PBEsol predicts that InAlPAs [P3m1, #156] (+1% biaxial strain in the (0001) plane, other dimensions held) has an E$_{strain}$ of 2.438 meV atom⁻¹ and an average in-plane stress (tensile positive) of 1.614 GPa.
MACE-MPA-0 (machine-learned potential) gives In3O4 [Fd-3m] a formation enthalpy of -1.58 eV atom⁻¹.